DFT results

| Compound | Case | Theory | Remark | Shortest adsorbate–surface N–Mo distance [Å] | Shortest adsorbate–surface O–Mo distance [Å] | Largest N-N bond length change upon adsorption [Å] | Largest-magnitude change in N-O bond length on adsorption (signed) [Å] |
|---|---|---|---|---|---|---|---|
| N2O on a (2×1)-O overlayer at threefold hollows on Mo(110), θ_O = 1/2 ML | coverage 0.89 × 10¹⁴ cm⁻², molecular state | r2SCAN+rVV10 | at best metastable, as a reacted form is lower in r2SCAN+rVV10 | 2.05 | 2.15 | 0.206 | 0.133 |